Calculated properties

Ba-substituted Ruddlesden-Popper Sr2TiO4 (2 Ba on Sr sites per 4 f.u.), lowest arrangement found, stress-free, space group Pmma, the ideal Ruddlesden-Popper cell's axes a ≤ b | PBEsol on r2SCAN+rVV10 geometries (remark: not checked against measurements) | mean Born effective charge of Sr along a 2.40 e | mean Born effective charge of Sr along b 2.40 e | mean Born effective charge of Sr along c 2.70 e | mean Born effective charge of Ba along a 2.65 e | mean Born effective charge of Ba along b 2.65 e | mean Born effective charge of Ba along c 2.93 e
NH3 adsorbed on GaAs(100)-(2×2), ending in As dimers with one H each, coverage 0.78 per nm², intact | r2SCAN+rVV10 | net Bader charge on the adsorbate -0.01 e | vacuum level shift on adsorption -0.26 eV
amorphous InGaZnO_x (In/Ga/Zn molar ratio 3/1/2), Zn atom (bonded to 4 O and 1 H; to 4 O without the defect; 1.72 Å from the defect) at interstitial H (charge -1; as H on metal; nearest metals Zn at 1.7 Å, Zn at 1.7 Å, In at 3.0 Å, In at 3.2 Å and Ga at 3.3 Å) | LAK on r2SCAN geometries (remark: such values missed their lab check; a learned potential made the glass; the structure isn't a minimum in HSE06; usually not the lowest form at this charge; includes a lasting rearrangement of the glass) | quadrupole coupling C_Q of ⁶⁷Zn 14.6 MHz
reaction of adsorbed RhCl(PF3)2 with adsorbed BH2 to form adsorbed Rh(PF3)2 and BH2Cl on Rh(211) | harmonic transition-state theory on rev-vdW-DF2 (remark: this method missed its lab check on barriers; the barrier may be far too high, as the path may not begin at the reactant's lowest pose; the path may not begin at the reactant's pose; only an estimate, as no saddle converged; further bonds break past the saddle) | log10 of the backward rate constant in s⁻¹ (300 °C, per site at unit coverages) 7.5
intermetallic RuAl [#221], point defect Pt_Al, Δμ_i ≤ 0 and vacancy E_f ≥ 0 as the only bounds on the rich limits, no limits from other compounds | PBEsol on r2SCAN geometries (remark: not checked against measurements) | solution energy (Ru-rich, Pt from bulk Pt) 0.51 eV | solution energy (Al-rich, Pt from bulk Pt) 1.76 eV
a-Si3N4 surface at coverages of 4.3 nm⁻² for NH2 and 4.3 nm⁻² for NH, C atom (bonded to 3 H and N; C-N 1.46 Å) of intact adsorbed Hf(NMe2)4, θ = 0.86 nm⁻² | r2SCAN ΔSCF on r2SCAN+rVV10 geometries (remark: its lab check passed, but had no case like this; one small patch, and a learned potential made the glass; the surface is metastable, as it has a lower form; a bond of the surface opens) | core-level C 1s binding energy (from the vacuum level of the adsorbate-free surface, calibrated to one measured line) 289.25 eV
the reaction SiHF2* → SiF2* + H* on Si-terminated C54-TiSi2(111) | harmonic transition-state theory on optB88-vdW//rev-vdW-DF2 (remark: the same calculation in rev-vdW-DF2 missed its lab check on barriers) | log10 of the forward rate constant in s⁻¹ (200 °C) 9.5 | log10 of the forward rate constant in s⁻¹ (300 °C) 10.0 | log10 of the forward rate constant in s⁻¹ (400 °C) 10.3 | log10 of the backward rate constant in s⁻¹ (300 °C, per site at unit coverages) 9.4
methylated amorphous SiO2 (a model of SiOCH), with 2.8 Si-CH3 and 1.4 OH per nm², reaction O-[C3H9Si]* + TiBr4 → O-TiBr3* + [C3H9Si]Br at a full inhibitor layer of (dimethylamino)trimethylsilane (bound by SiMe3(NMe2) + H* → SiC3H9* + C2H7N; 0.7 per nm²), 1.45 nm² cell | r2SCAN+rVV10 (remark: one patch of a glass that a learned potential made; the slab may have a lower form) | Bader charge of the reacting O atom at the transition state -1.54 e | Bader charge of the reacting Si atom at the transition state 2.83 e | Bader charge of the reacting Ti atom at the transition state 1.97 e | Bader charge of the reacting Br atom at the transition state -0.56 e
amorphous HfO2 with 6.7 OH per nm², reaction [C4H10O3P]H* + MoCl5 → [C4H10O3P]MoCl4* + HCl at a full inhibitor layer of butylphosphonic acid (bound by BuPO3H2 + OH* → PC4H10O3* + H2O; 3.3 per nm²), 1.19 nm² cell, gas at 10 Pa | transition-state theory on r2SCAN+rVV10 (remark: not checked against measurements; an unconfirmed saddle; one patch of a glass that a learned potential made; with estimated vibrations) | log10 of the prefactor of the reaction from the adsorbed state in s⁻¹ (400 °C) 12.2 | log10 of the rate constant of the reaction from the adsorbed state in s⁻¹ (400 °C) 6.5
Ru65C35 (amorphous), quenched from the melt | PBEsol (remark: some light atoms bonded to each other; not fully relaxed; a learned potential made the glass) | shortest distance from C to the nearest C 1.40 Å | shortest distance from C to the nearest Ru 1.90 Å | shortest distance from Ru to the nearest Ru 2.35 Å
gaseous MoCl2(CO), name: carbonyldichloromolybdenum | binary-encounter-Bethe (BEB) theory on Hartree-Fock orbitals with an ωB97M-V threshold (remark: not checked against measurements; Hartree-Fock's electronic state may differ from DFT's; a ground state's spin is unsure) | electron-impact ionization rate coefficient (Maxwellian electrons, kT = 2 eV) 3.2e-16 m³/s | electron-impact ionization rate coefficient (Maxwellian electrons, kT = 3 eV) 2.7e-15 m³/s | electron-impact ionization rate coefficient (Maxwellian electrons, kT = 5 eV) 1.8e-14 m³/s | electron-impact ionization rate coefficient (Maxwellian electrons, kT = 10 eV) 9.2e-14 m³/s
Rh(CH3C(O)CHC(CH2)O)(CO)2 adsorbed on Si-terminated MnP-type RhSi(011) (axes b < a < c) | RPBE//rev-vdW-DF2 (remark: the same calculation in rev-vdW-DF2 missed its lab check) | formation energy (against Rh(s), CH4(g), H2O(g) and H2(g)) 9.53 eV